PdCo2Ti (space group P4/mmm); r²SCAN; formation energy from the elements: -0.29 eV per atom
AlFeZr4 (space group P4/mcc); r²SCAN; formation energy from the elements: -0.17 eV per atom
HgAg2Cs3Cl9 (space group P-3m1); r²SCAN+rVV10; formation energy from the elements: -1.44 eV per atom
Pr5C2Br9 (space group P2_1/c); r²SCAN+rVV10; formation energy from the elements: -1.80 eV per atom
MnMo3Ta4 (space group P4/mmm); r²SCAN; formation energy from the elements: -0.15 eV per atom
Pd5Y3 (space group P-62m); r²SCAN; formation energy from the elements: -0.91 eV per atom
InTl2RbBr4 (space group P2/m); r²SCAN+rVV10; formation energy from the elements: -1.12 eV per atom
AlCuHf (space group P-62m); r²SCAN; formation energy from the elements: -0.44 eV per atom